First-principles data

- Cu1 In2 Li1 Se4 [#121]: DFT (PBEsol) (remark: doubtful: the gap is so narrow that the bands may be inverted) CBM effective mass 0.06 m_0
- Sc2Pd9Ga [P4/mmm]: DFT-LDA near-Fermi-level density of states (DOS, window half-width ≈ 0.4 eV) 0.657 states/eV per atom
- Cs2CdPH [P21/m]: HSE06 hybrid DFT CBM effective mass 0.43 m_0
- Li2 Mn1 Se4 Sn1 [#82], (110) biaxial strain, ε_∥ = +3%, ε_⊥ = 0: PBEsol+DMFT calculated band gap 1.90 eV [lab value: unstrained Li2 Mn1 Se4 Sn1 (orthorhombic): band gap 2.03 eV]
- Ba1 Rh3 Zn2 [#191], (0001) biaxial strain, ε_∥ = -3.6%, ε_⊥ = 0: r2SCAN meta-GGA calculated band gap 0.00 eV
- CSe2 [Cmce]: r2SCAN+D3(BJ) calculated direct band gap 2.328 eV
- Cd2 S3 Sn4 Te3 [#6]: DFT-LDA (remark: doubtful: it includes the strain energy of another functional's geometry) formation energy -0.40 eV per atom
- Hf1 Nb1 Pt1 S6 [#156], -3% equibiaxial strain in (0001): rev-vdW-DF2 near-Fermi-level density of states (DOS, window half-width ≈ 0.2 eV) 0.271 states/eV per atom, strain energy E_s 22.29 meV/atom, half-trace of the in-plane stress tensor (compression negative) -6.054 GPa
- Al1 B2 Sb3 [#186]: DFT-LDA near-Fermi-level density of states (DOS, window half-width ≈ 0.4 eV) 0.155 states/eV per atom
- ZnS [P3m1], -1% biaxial strain in the (10-10) plane: r2SCAN meta-GGA strain energy E_s 1.887 meV/atom, half-trace of the in-plane stress tensor (compression negative) -1.449 GPa
- Ge4 Mo1 W1 [#65], P = 4 GPa: r2SCAN meta-GGA d_max from W to its first coordination shell 2.747 Å, volume change -2.057 %
- S1 Se1 Sn1 Zn1 [#186], -1% equibiaxial strain in (0001): r2SCAN+rVV10 cell volume per atom 25.8 Å³ per atom